3C-SiC (space group F-43m, #216), complex of the silicon vacancy and the hydrogen interstitial (V_{Si}–H_{i}), 3C polytype, charge -1, spin 1, about C3v symmetry, nucleus: C with 4 Si at 1.87 to 1.91 Å, 2.97 Å from the atom with the most spin, mean of 3 alike by PBEsol on HSE06 geometries → carbon-13 contact hyperfine coupling 5.08 MHz, b(¹³C) (where A∥ = a + 2b) 1.54 MHz, net unpaired spin inside the atomic Voronoi polyhedron 0.028 electrons